Calculated properties

MgZrAu [P-62m]
functional: SevenNet-l3i5 (machine-learned potential)
isotropic shear modulus μ (Hill approximation): 15.68 GPa
Hill-averaged Young's modulus: 44.66 GPa
C11: 116.1 GPa
C12: 82.12 GPa
C13: 95.70 GPa
C33: 102.3 GPa